Within DFT-r2SCAN, the argon interstitial in Hf1 N1 (Fm-3m) (lowest-energy Ar defect, Ar replaces N by kick-out, CN = 4 N + 6 Hf, off-lattice displacement of host N) is found to have a shortest argon-nitrogen distance of 2.30 angstrom, a shortest argon-hafnium distance of 2.34 angstrom and an off-center displacement of Ar from the vacancy at the nearest ideal N site of 0.60 angstrom.